Calculated properties

formula & symmetry & system & theory & remark & result \\
\hline
PtPd2NiSi4 & Pm & +1.5% biaxial strain in the (001) plane & DFT-PBE & - & density of states within about 0.2 eV of the Fermi energy 0.282 states/eV per atom; total energy per atom referenced to zero strain 4.147 meV per atom; mean in-plane stress σ∥ (positive = tensile) 3.112 GPa \\
Sr2AlTaO6 & No. 123 & - & DFT-PBE & - & cell volume per atom 12.4 Å³/atom \\
RhCo3 & No. 25 & uniaxial strain ε = -3% along [001] & DFT-PBE & - & cell volume per atom 11.7 Å³/atom \\
VO2 & No. 74 & - & AM05 & - & largest local magnetic moment (spin contribution) 0.965 μ_B \\
MgZnSe2 & No. 166 & uniaxial strain ε = +1% along [0001] & WC & - & calculated direct band gap 0.568 eV \\
Ta3W4Ag & Pm & -0.5% uniaxial strain along [010] & DFT-PBE & - & longest W bond length in the first coordination shell 3.317 Å; average transverse strain 0.169 % \\
K4SbNiO5 & No. 8 & - & PBE+U & - & a-axis lattice constant 10.33 Å; b 6.530 Å; lattice constant c 7.645 Å; β angle of the conventional unit cell 100.0 ° \\
AlGa & No. 123 & under 6 GPa & rVV10 & - & lowest q = 0 optical phonon frequency ν_opt (minus sign if imaginary) 149.5 cm-1 \\
SbI3 & - & sheet, +1.6% biaxial strain in its plane & DFT (LDA) & without LO-TO splitting & highest-frequency Γ mode without LO–TO splitting 182 cm-1 \\
SnGeO4 & No. 31 & - & DFT-PBE & - & a-axis lattice constant 3.093 Å; b 9.340 Å; lattice constant c 4.634 Å; density ρ 6.335 g/cm3; mean nearest-neighbor separation 1.963 Å; shortest bond length from Sn to its first coordination sphere 2.044 Å \\
ScHf4N5 & No. 87 & uniaxial strain ε = -2% along [110] & DFT-PBE & - & cell volume per atom 11.5 Å³/atom \\
Zn4Ta2O9 & No. 165 & under biaxial strain of +3% in the (10-10) plane, other dimensions fixed & DFT (LDA) & - & CBM effective mass 0.42 mₑ \\